DFT results

1. rhombohedral CN4Nb5 (space group R-3m, no. 166), at a pressure of 20 GPa: vdW-DF3-opt2 cell volume per atom 10.2 Å³/atom
2. monoclinic Ag2SSiTe3Zn (space group Cm, no. 8): PET-MAD-S 1.6 (machine-learned potential) bulk modulus K 48 GPa
3. monoclinic Pt2Si4Zr3 (space group C2/m, no. 12), (010) plane strained biaxially by +1.5%: BLYP cell volume per atom 18.1 Å³/atom
4. orthorhombic Br4Na2Zn (space group Cmmm, no. 65), (001) plane strained biaxially by +1%: HSE06 a-axis lattice constant 8.706 Å, unit-cell parameter b 11.84 Å, length of lattice vector c 3.951 Å, density ρ 3.515 g cm⁻³, mean NN distance 2.741 Å, shortest Br nearest-neighbour distance 2.636 Å
5. gamma-AlTi (space group P4/mmm, no. 123), sheared by +1.5% between the [110] and [001] axes: LDA density of electronic states g(E) within roughly 0.2 eV on either side of the Fermi level 0.919 states/eV per atom, average electron speed at the Fermi level 3.652 10⁵ m/s, E(ε) − E(0) 1.348 meV atom⁻¹, τ_shear 1.872 GPa
6. trigonal GeSe3Sn (space group P-31m, no. 162): rev-vdW-DF2 spectral reflectance at 589 nm 33.55 %, refractive index n (λ = 589 nm) 3.238, absorption index k at 589 nm 1.237, refractive index n (λ = 193 nm) 1.398, absorption index k at 193 nm 2.329
7. monoclinic Ir3NiPt2 (space group C2/m, no. 12): r2SCAN average Ir-site bond length (12 nearest neighbors) 2.708 Å
8. trigonal ordered Ga0.5Al0.5P (space group P3m1, no. 156): HSE06 average electron effective mass 0.32 m₀